Ir2HfSi (space group #63) by r²SCAN → work of adhesion to Ni(001) by r2SCAN 3.78 J/m², energy of the interface with Ni(001) by r2SCAN 0.83 J/m², wetting ratio with Ni(001) by r2SCAN 0.74